Simulation summary

Calculations on bulk GaAs (F-43m) in which 1.56% of the gallium sites are occupied by yttrium (impurity density 3.4×10²⁰ cm⁻³) (periodic charge-neutral doping, pristine r2SCAN lattice constants, SOC not included) with LAK on r2SCAN geometries (remark: not checked against measurements) yield a conduction band velocity renormalization v/v_undoped at the nominal Fermi level for one electron per dopant (corrected for Brillouin-zone folding) of 0.98, a Bloch spectral weight of the unfolded CB where EF would lie if each dopant donated one electron of 94 %, a relative Y weight in conduction-band states at the one-electron-per-dopant filling level of 1.3 % and a projected weight of the undoped conduction band on the atom to be replaced, at the level one electron per dopant would reach of 0.9 %.
Calculations on an ordered monolayer of the carboxylic acid C5H10O2 (R-COOH → RCOO* + ½ H2, R = butyl) on clean (110) facet of RuAl (surface density 3.99 molecules per nm², 1 in each cell) with BEEF-vdW on rev-vdW-DF2 geometries (remark: not checked against measurements; r2SCAN+rVV10's magnetism here may be an artefact) yield an average reaction energy per adsorbate (uncoated surface and gas as reference, negative = favourable) of -1.30 eV and a bare-surface work function Φ0 of 4.90 eV.
Calculations on the recoil ejection of Br from the surface of Br-modified Ge(100) (1.6 Br atoms/nm² added to the clean p(2×2) buckled-dimer surface) (outermost Br coordinated to 1 Ge of the surface, kicked straight out along the normal, lateral cell area 1.28 nm², 0 K) with DFT-r2SCAN yield a bond length d_Br–Ge to the substrate before the impulse of 2.35 Å and a pre-kick Bader charge of the kicked Br of -0.46 e.
Calculations on vanadium (V, which isn't a vacancy) on Si's site in zinc-blende SiGe [F-43m] (an ordered alloy, charge -1, spin 1, about Td symmetry, nucleus: Ge with 3 Si at 2.38 to 2.39 Å and 1 V at 2.47 Å, 2.47 Å from the atom with the most spin, mean of 4 alike) with PBEsol on HSE06 geometries yield a N↑ − N↓ in the atom's Voronoi cell of -0.013 electrons.
With HSE06-D3(BJ)//r2SCAN+rVV10, we obtain for the ligand transfer F* + Sn(acac)2 → acac* + SnF(acac), which hands acac to the added Al atom (originally bonded to 5 F) on alpha-AlF3 (01-12) slab with one surplus AlF3 formula unit on the surface (1.92 nm² surface cell) (remark: not checked against measurements; the product has a lower form) a reaction energy from the deepest bound state found to the separated products of 2.47 eV.
With rev-vdW-DF2, we obtain for the reaction Al(C2H5)2(acac)* → Al(C2H5)2* + acac* on Al/Cu-terminated θ-CuAl2(101) (acac: acetylacetonate) (remark: this method missed its lab check; the barrier may be far too high, as the path may not begin at the reactant's lowest pose; DFT didn't follow the whole path) an activation energy (Ea) relative to the adsorbed reactant state of 0.76 eV and a TS energy vs. gas-phase reactant of -0.47 eV.
With DFT-HSE06, we obtain for Ir_Zn in ordered Mg0.5Zn0.5Se [P-4m2] (chemically ordered alloy) an emission FWHM at 300 K for electron capture in charge state +1 of 0.39 eV.
With RPBE on r2SCAN geometries, we obtain for Re_Ta in Ta2C [P-3m1] (remark: not checked against measurements) a solution energy of Re relative to bulk Re and bulk Ta of 1.20 eV.
Calculations on a self-supporting film (orientation (010), thickness 1.45 nm) of PtSi [Pnma] (8-layer slab) with RPBE on rescaled r2SCAN geometries yield a density of states at the Fermi level of 0.331 states/(eV atom).
Calculations on Y_Zr–F_O in monoclinic ZrO2 [P21/c] (charge +1, spin 1/2, on the O site with 3 Zr at a mean 2.09 Å, about C1 symmetry, nucleus: F with 2 Zr at 2.13 to 2.29 Å and 1 Y at 2.23 Å, part of the defect, 2.82 Å from the atom with the most spin) with DFT-HSE06 (remark: in a test radical the isotropic part was over 25% off the all-electron value) yield a smallest-magnitude principal value of the ¹⁹F hyperfine tensor of -2.59 MHz, an intermediate-magnitude principal value of the ¹⁹F hyperfine tensor of -2.90 MHz, a ¹⁹F principal hyperfine coupling constant (largest in magnitude) of 16.7 MHz and a core contribution to the ¹⁹F Fermi-contact hyperfine coupling of -2.88 MHz.
Calculations on SiI3CH2CHCH2/CoSi2(110) with mixed Co/Si termination with rev-vdW-DF2 (remark: this method missed its lab check on binding energies) yield a ΔG_ads (harmonic approximation, 200 °C, 10 Pa) of -0.10 eV, a ΔG_ads (harmonic approximation, 300 °C, 10 Pa) of 0.24 eV and a ΔG_ads (harmonic approximation, 400 °C, 10 Pa) of 0.57 eV.
With PBEsol on HSE06 geometries, we obtain for S on O's site next to Sr on Hf's site in monoclinic HfO2 [P21/c] (charge -1, spin 1/2, on the O site with 3 Hf at a mean 2.08 Å, about C1 symmetry, nucleus: O with 4 Hf at 2.14 to 2.29 Å, 2.91 Å from the atom with the most spin) (remark: this charge is never the stable one) an isotropic hyperfine interaction with the oxygen-17 nucleus of -5.54 MHz, an anisotropic part b of the ¹⁷O hyperfine interaction (A∥ = a_iso + 2b) of -2.40 MHz, an oxygen-17 quadrupole coupling constant (QCC) of -0.94 MHz and a N↑ − N↓ in the atom's Voronoi cell of 0.015 electrons.
With rev-vdW-DF2, we obtain for solid La(C12H19N2)3 (C12H19N2 has SMILES CC(C)N=C(C#CC1CC1)[N-]C(C)C) (hypothetical molecular crystal isostructural with the Ho analogue, space group P-1, 2 f.u. per primitive cell, ordered approximation to a disordered crystal) an average La–N bond length of 2.524 Å, a shortest intermolecular H···H distance of 2.09 Å, a closest intermolecular C···H contact of 2.69 Å and a shortest intermolecular C···C distance of 3.48 Å.
Calculations on the reaction Ti-O + NH3 → Ti-NH2 + H-O of one molecule with one Ti-O bond in glassy SrTiO3 (at one 1.98 Å bond picked for a low transition state and for a low product, with the attacked Ti bonded to 5 O, and the leaving O to 3 Ti and 1 Sr at angles of 96°, 107° and 156° to the bond) with PBE0-D3(BJ) on r2SCAN+rVV10 geometries (remark: the same calculation in r2SCAN+rVV10 missed its lab check on reaction energies; a learned potential made the glass; other bonds change too; the search is unsure in glasses with a metal; the attacked bond doesn't fully break) yield a reaction energy relative to the gas-phase molecule and the pristine glass (negative = exothermic) of -0.23 eV.
Calculations on the etch step CF3I(g) → CF3 (on 1 O) + I (on 3 In) (CF3I breaking its C-I bond) on bare C-type (bixbyite) In2O3(111) (1.78 nm² surface cell) with rev-vdW-DF2//r2SCAN+rVV10 (remark: not checked against measurements) yield an energy change on adsorption of the intact reactant (negative if bound) of -0.73 eV and a product energy relative to the separated reactants of -3.21 eV.
Calculations on a Si dangling bond (backed by three Si) with added S near the interface of HfO2 on Si(001) (0.6 Å into the Si from interface 1, the upper (001) face of Si against HfO2) with HISS (remark: one site in one model; one charge is only metastable; a lower structure may be missing; the passivant also bonds to other atoms; the defect moves or rebonds away from this site; a nearby site is lower; a lower state of another sort isn't counted; its depth differs with its charge; the same calculation in HSE06 missed its lab check) yield an ε(0/-1) − E_VBM, Si of 1.57 eV.
With TASK, we obtain for H interstitial close to the Si(001)/Si2N2O interface (0.1 Å deep in the amorphous Si2N2O measured from interface #2, number of bonds: 1 to N for charge +1 e, 1 to Si for charge -1 e) (remark: one site in one model; a metastable level in HSE06; its depth differs with its charge; the same calculation in HSE06 missed its lab check) an ε(0/-1) − E_VBM, Si of 0.13 eV.
Calculations on the reaction of BBr3 with Si2Cl6 to form BBr2SiCl3 and SiBrCl3 in the gas phase with CCSD(T)//ωB97X-D3(BJ) (remark: not checked against measurements) yield an enthalpy change of the reaction at 298 K of -12.7 kJ/mol.
Calculations on an isolated Ta atom adsorbed at the B-type ledge of Pt(111) (triangular microfacet geometry) with transition-state theory on r2SCAN+rVV10 with PBEsol's prefactor (remark: this method missed its lab check on barriers; the adatom is metastable, as it's lower once it enters or rearranges the surface; the slab's magnetism may be an artefact) yield a per-path rate constant for adatom hopping on the terrace at 25 °C of 4.4e+09 s⁻¹, a per-path rate constant for adatom hopping on the terrace at 100 °C of 1.6e+10 s⁻¹ and a per-path rate constant for adatom hopping on the terrace at 250 °C of 7.5e+10 s⁻¹.
With optB86b-vdW on r2SCAN geometries, we obtain for Mg diffusion via vacancies in PtAl2 [Fm-3m] (Al-site substitutional–vacancy pair, vacancy also on the Al site) (remark: not checked against measurements; activation energies built on it missed their lab check) a barrier to long-range 3D migration of 0.89 eV and a peak energy of the highest impurity–vacancy exchange step, measured from the most strongly bound impurity–vacancy pair of 0.42 eV.
Calculations on the band of the symmetric B-Cl stretch of Cl bonded to B and Ru (mixed with the Ru-B stretch of B bonded to two Cl and three Ru; one mode per cell) at the reacting site after the step BCl3 → BCl2* + Cl* on bare Ru(0001) surface (cell area 1.0 nm²) with DFT-PBEsol (remark: not checked against measurements; the product may have lower forms) yield an infrared band strength per cell for out-of-plane polarisation of 1.9 km/mol.
With RPBE//r2SCAN+rVV10, we obtain for the reaction Co* + 2 Cl* + CH3OH(g) → CoCl(OCH3)(g) + HCl(g) at the added Co atom (originally bonded to 4 Cl) on (10-14) CoCl2 with one additional CoCl2 unit (1.49 nm² surface cell) (remark: r2SCAN+rVV10 missed its lab check on which materials etch; its electronic state is in doubt) an overall reaction energy per removed atom of 0.94 eV.
With r2SCAN on HSE06 geometries, we obtain for H_i–Be_Si in 4H-SiC [P63mc] (4H polytype, charge 0, spin 1/2, on the quasi-cubic site of Si, about C1 symmetry, nucleus: Si with 4 C at 1.86 to 1.90 Å, 1.86 Å from the atom with the most spin) a N↑ − N↓ in the atom's Voronoi cell of 0.000 electrons.
With LAK on r2SCAN geometries, we obtain for an O atom (bonded to 2 In, 1 Ga and 1 Zn at 1.82 to 2.40 Å) in amorphous indium gallium zinc oxide with an atomic ratio of In:Ga:Zn = 2:1:2 (non-defective cell, melt-quench realization 7) (remark: such values missed their lab check; a learned potential made the glass) a ¹⁷O quadrupolar coupling constant C_Q of -2.94 MHz.